alpha-Ti (space group P63/mmc), neutral C interstitial, 36-atom cell
functional: PBE
DOS near E_F (about ±0.4 eV): 1.186 states/eV per atom

ordered Cd₀.₅Zn₀.₅Se (space group R3m), Zn-site In (In_{Zn}), site fraction 1/7
functional: LDA
a-axis lattice constant: 4.144 angstrom
lattice parameter c: 20.28 angstrom
mean distance between the dopant and its 4 nearest neighbours: 2.691 angstrom
volume change per atom: 2.927 %

Ag₃In₂Sn (space group P4/mmm), In-site Hg (Hg_{In}), site fraction 1/8
functional: r2SCAN
remark: doubtful
substitution energy E_sub: 0.07 eV

HfZrGeSi3 (space group C2)
functional: r2SCAN
DOS near E_F (about ±0.4 eV): 0.294 states/eV per atom

ordered Ga₀.₅Al₀.₅N (space group Cm), Al-site Zn (Zn_{Al}) (site 1 of 3), site fraction 1/9
functional: PBEsol
a-axis lattice constant: 11.57 angstrom
lattice parameter b: 3.154 angstrom
lattice parameter c: 7.481 angstrom
mean distance between the dopant and its 4 nearest neighbours: 2.005 angstrom
volume change per atom: 0.730 %

ordered Mg₀.₅Zn₀.₅O (space group R3m), +3% biaxial strain in the (0001) plane ({111} of the parent cubic lattice)
functional: TPSS
calculated largest E_g near the Fermi energy: 1.579 eV
calculated HOMO-LUMO energy gap ΔE_HL: 1.579 eV
lab value: Mg0.5Zn0.5O (alloy): band gap = 4.5 eV (film, metastable solid solution)

CaMg₁₄Mn (space group Amm2)
functional: r2SCAN
DOS near E_F (about ±0.4 eV): 0.439 states/eV per atom
spin polarization ratio near the Fermi energy: -9.58 %
largest single-site spin moment (m_max): 4.119 Bohr magnetons

sodium lanthanum titanate (space group P4/mmm)
functional: MACE-MPA-0 (machine-learned potential)
volume per atom: 12.0 Å³/atom

wurtzite cadmium telluride
functional: r2SCAN
a-axis lattice constant: 4.632 angstrom
lattice parameter c: 7.597 angstrom
lab value: a = 4.57, c = 7.47 Å (wurtzite, 298 K)

ReAg₂Cl₆ (space group R-3)
functional: LDA
calculated largest E_g near the Fermi energy: 1.092 eV
calculated HOMO-LUMO energy gap ΔE_HL: 0.239 eV

Ge₂N₂O(010) slab (space group Cmc2₁), 11.6 Å thick film
functional: PBEsol
surface energy γ: 1.62 J/m2

α-nickel(II) sulfide(10-10) slab, 5.9 Å thick film
functional: PBEsol
DOS near E_F (about ±0.2 eV): 0.596 states/eV per atom

RhNiAs(100) slab (space group P4/nmm), 8.9 Å thick film
functional: LDA
work function Φ: 4.91 eV

MgSnI₄Br₂, 2D sheet
functional: LDA
IP: 6.78 eV

BaSrSnTiO6 (space group Pmmm)
functional: PBEsol
E_form: -2.77 eV/atom

ordered Sn₀.₅Si₀.₅O₂(100) slab (space group P-42₁m), 6.8 Å thick film
functional: PBEsol+D3(BJ)
CBM depth below vacuum: 5.48 eV

cubic indium nitride(110) slab, 7.1 Å thick film
functional: PBEsol
surface energy γ: 1.45 J/m2

PbSi3C4 (space group P3m1)
functional: HSEsol
calculated minimum direct band gap: 2.064 eV

WSiC₂ (space group P3m1)
functional: PBEsol
remark: without LO-TO splitting
maximum zone-center phonon frequency (no LO-TO splitting): 783 cm^-1

Ag₉Ga₂Sn (space group P-3m1)
functional: MS2
remark: doubtful: it includes the strain energy of another functional's geometry
mixing energy relative to Ag₃Ga and Ag₃Sn in the Pm-3m structure: 7.041 meV/atom

L12 NiAu₃(111) slab (space group Pm-3m), 9.1 Å thick film
functional: EAM (force field)
surface energy γ: 1.04 J/m2

W₂SnMoS₆Se₂, 2D sheet
functional: LDA
remark: doubtful: it includes the strain energy of another functional's geometry
mixing enthalpy ΔH_mix with respect to WMoS₃Se and WSnS₃Se in the same 2D structure: 128.3 meV/atom

gray antimony (Sb)
functional: LDA
remark: doubtful: the k-mesh, or the interpolation on it, may be too coarse
DOS near E_F (about ±0.4 eV): 0.186 states/eV per atom

ScGaAl₂O₆ (space group R3), neutral Al-site vacancy (V_{Al}) (site 1 of 2), calculated in a cell of 40 atoms
functional: PBEsol
cell spin magnetic moment: 3.001 Bohr magnetons
largest single-site spin moment (m_max): 0.263 Bohr magnetons